With RPBE, we obtain for the point defect S_Ni in nickel monoaluminide (NiAl) (Pm-3m) (remark: not checked against measurements) a formation energy relative to that of S's most stable site (extreme Ni-rich limit, where a native defect costs no energy) of 0.90 eV, a formation energy relative to that of S's most stable site (extreme Al-rich limit, where a native defect costs no energy) of 0.00 eV and a formation energy relative to that of S's most stable site (chemical potentials midway between their two extremes) of 0.00 eV. Calculations on the point defect S_Al in ruthenium aluminide (RuAl) (Pm-3m) with RPBE (remark: not checked against measurements) yield a formation energy relative to that of S's most stable site (extreme Ru-rich limit, where a native defect costs no energy) of 0.00 eV, a formation energy relative to that of S's most stable site (extreme Al-rich limit, where a native defect costs no energy) of 0.04 eV and a formation energy relative to that of S's most stable site (chemical potentials midway between their two extremes) of 0.00 eV. Calculations on the point defect S_i in aluminum (Al) (Fm-3m) with RPBE (remark: not checked against measurements; may not be converged with the cell's size) yield a formation energy relative to that of S's most stable site of 0.91 eV. Calculations on the point defect S_Si in titanium disilicide (TiSi2) (Fddd) (axes labelled so that c > b > a) with RPBE (remark: not checked against measurements) yield a formation energy relative to that of S's most stable site (extreme Ti-rich limit, where a native defect costs no energy) of 0.00 eV, a formation energy relative to that of S's most stable site (extreme Si-rich limit, where a native defect costs no energy) of 0.00 eV and a formation energy relative to that of S's most stable site (chemical potentials midway between their two extremes) of 0.00 eV. With RPBE, we obtain for the point defect S_i in rhodium (Rh) (Fm-3m) (remark: not checked against measurements) a formation energy relative to that of S's most stable site of 0.65 eV. With r²SCAN, we obtain for interstitial S in Mo (Im-3m) (remark: not checked against measurements; may not be converged with the cell's size) a formation energy relative to that of S's most stable site of 2.46 eV. Calculations on the point defect S_Ni in nickel monosilicide (NiSi) (Pnma) with r²SCAN (remark: not checked against measurements) yield a formation energy relative to that of S's most stable site (extreme Ni-rich limit, where a native defect costs no energy) of 3.73 eV, a formation energy relative to that of S's most stable site (extreme Si-rich limit, where a native defect costs no energy) of 0.00 eV and a formation energy relative to that of S's most stable site (chemical potentials midway between their two extremes) of 1.62 eV. With RPBE, we obtain for the point defect S_i in niobium (Nb) (Im-3m) (remark: not checked against measurements) a formation energy relative to that of S's most stable site of 0.00 eV. With r²SCAN, we obtain for the point defect S_i in gold (Au) (Fm-3m) (remark: not checked against measurements; may not be converged with the cell's size) a formation energy relative to that of S's most stable site of 1.01 eV. Calculations on the point defect S_i in iridium (Ir) (Fm-3m) with r²SCAN (remark: not checked against measurements) yield a formation energy relative to that of S's most stable site of 2.47 eV. With r²SCAN, we obtain for S substituting for Ta in an off-center position in tantalum (Ta) (Im-3m) (remark: not checked against measurements) a formation energy relative to that of S's most stable site of 0.65 eV.